Calculated properties

Within r2SCAN, Ge9C [R3m] (on the lattice of Si9C) is found to have a calculated Eg of 0.00 eV.